{"formula": "In₂AlGaS₂Te₂", "sg": "C2, No. 5", "xc": "GGA-PBE", "volume per atom [Å3/atom]": 30.0}